Computed values

IrFe4 (No. 87); r2SCAN; density 11.09 g/cm³; energy above competing phases 5 meV/atom; cohesive energy 5.29 eV/atom; states at Fermi level 0.43 per eV per atom
MoCoTeO6 (No. 18); Boltzmann equation in r2SCAN+U+rVV10 (remark: without scattering by spins); mean lattice thermal conductivity at 300 K by the Boltzmann equation in r2SCAN+U 2.60 W/(m K)
double perovskite MoZnSr2O6 (No. 87); r2SCAN; density 5.79 g/cm³; energy above competing phases 3 meV/atom; cohesive energy 5.37 eV/atom
Ga4Se3S (No. 11), temperature: 300; Boltzmann equation in r2SCAN+rVV10; mean lattice thermal conductivity at 300 K by the Boltzmann equation in r2SCAN 15.11 W/(m K); lattice thermal conductivity in its worst direction at 300 K by the Boltzmann equation in r2SCAN 1.74 W/(m K); ratio of the best direction's lattice thermal conductivity to the worst's at 300 K by the Boltzmann equation in r2SCAN 12.92; mean width of the phonons, as a share of their frequency, at 300 K by the Boltzmann equation in r2SCAN 0.60 %; share of the lattice thermal conductivity that is tunnelling between modes at 300 K by the Boltzmann equation in r2SCAN 1.00 %
Y4BSe3 (No. 166); r2SCAN; ratio of the second-greatest to the greatest of the three principal plasma energies 1; share of sunlight that a flat surface absorbs 53 %; transmittance of daylight through a film 10 nm thick 59 %; plasmonic quality −ε1/ε2 at 633 nm 0.20; reflectance at 633 nm 40 %; contrast of the reflectance between polarisations at 633 nm 14 points
PtSr4O6 (No. 167); HSE06; lattice thermal conductivity along a at 300 K by the Boltzmann equation in HSE06 3.13 W/(m K); lattice thermal conductivity along b at 300 K by the Boltzmann equation in HSE06 3.13 W/(m K); lattice thermal conductivity along c at 300 K by the Boltzmann equation in HSE06 3.61 W/(m K); free path beyond which half of the heat is carried at 300 K by the Boltzmann equation in HSE06 18.1 nm; mean lattice thermal conductivity with one isotope of each element at 300 K by the Boltzmann equation in HSE06 3.30 W/(m K); share of the heat-carrying phonons' scattering that is by four-phonon collisions at 300 K by the Boltzmann equation in HSE06 6.0 %
Bi6Ca4O13 (No. 38); r2SCAN; formation energy -1.99 eV/atom
InSrAs (No. 129); r2SCAN+rVV10; volume 30.1 Å³/atom